Calculated properties

Q: What does DD-r2SCAN give for F on O's site in alpha-quartz GeO2 [P3121] (net spin 0 μB at charge +1 and 1 μB at charge 0) (remark: one charge is never the lowest (negative U))?
A: The donor level (0/1+) above E_v is 5.98 eV and the donor ionization energy (0/1+) is 1.84 eV.

Task: estimate the DD-RSH-CAM result for Au on B's site in zinc-blende BP [F-43m] (remark: spin-orbit coupling matters here, and is left out; less sure for a partly filled d or f shell).
Answer: donor level (0/1+) above E_v 0.61 eV, donor ionization energy (0/1+) 1.34 eV, acceptor ionization energy (1-/0) 1.21 eV and acceptor level (1-/0) below E_c 0.74 eV

Task: estimate the HSE06 result for a W interstitial defect in orthorhombic Sb2Se3 [#62] (remark: a lower state may be missing; spin-orbit coupling matters here, and is left out; less sure for a partly filled d or f shell; a charge may not be stable; an unsure finite-size correction; this method missed its lab check).
Answer: transition level (5+/6+) above E_v 0.12 eV and transition level (5+/6+) below E_c 1.32 eV

Q: What does r2SCAN with HSE06 band edges give for Ir on Ti's site in rhombohedral BaTiO3 [R3m] (remark: spin-orbit coupling matters here, and is left out; less sure for a partly filled d or f shell; an unsure finite-size correction; the carriers may be the host's own; a charge may not be stable; the host's gap is unsure)?
A: The transition level (4+/5+) above E_v is 0.36 eV and the transition level (4+/5+) below E_c is 3.60 eV.

Q: What does DD-r2SCAN give for a Na interstitial defect neighboring a Ge dopant on a Si site in α-quartz O2Si (net spin 1 μB at charge 0 and 0 μB at charge -1, in a metastable form at charge -1) (remark: one charge is never the lowest (negative U))?
A: The acceptor ionization energy (1-/0) is 7.40 eV and the acceptor level (1-/0) below E_c is 3.18 eV.

Task: estimate the HISS result for a Cu dopant on a Ga site in GaSb (net spin 1 μB at charge -1 and 0 μB at charge -2) (remark: depends on the cell's size; this method missed its lab check).
Answer: double acceptor level (2-/1-) above E_v 0.26 eV and double acceptor level (2-/1-) below E_c 0.82 eV

Q: What does r2SCAN with HSE06 band edges give for a Fe interstitial defect in cubic CeO2 (remark: a lower state may be missing; less sure for a partly filled d or f shell; r2SCAN misplaces the host's 4f levels; a charge may not be stable; an unsure finite-size correction; the host's gap may be too narrow)?
A: The transition level (5+/6+) above E_v is 0.28 eV and the transition level (5+/6+) below E_c is 3.35 eV.

Q: What does G0W0 from r2SCAN + r2SCAN relaxation energies give for a Cu dopant on a Zr site in HfO4Zr [#65] (remark: less sure for a partly filled d or f shell; the host's gap may be too narrow; a doubtful quasiparticle; not converged with the cell's size; not checked against measurements)?
A: The triple acceptor level (3-/2-) above E_v is 4.95 eV.